* clean Si(001)-2×1, band of the Si-N stretch of NH2 bonded to Si (mixed with the motion of the slab's own bonds; one mode per cell) at the reacting site after the step NH3(g) → NH2* + H* (at the two atoms of one dimer (bare Si and bare Si)), 2.4 nm² cell: DFT-PBEsol (remark: not checked against measurements; the product may have lower forms; rough, from few k-points) IR intensity per cell summed over both in-plane directions 19 km/mol
* α-cristobalite SiO2(101) surface with 4.9 single silanol groups per nm², band of the bend of OH bonded to Si (the 2nd highest in wavenumber of 3 such; one mode per cell) at the reacting site after the step Mo(CO)6 → Mo(CO)5* + CO, 1.6 nm² cell: DFT-PBEsol (remark: not checked against measurements; the product may have lower forms) infrared intensity I⊥ (per cell, field perpendicular to the surface plane) 5.8 km/mol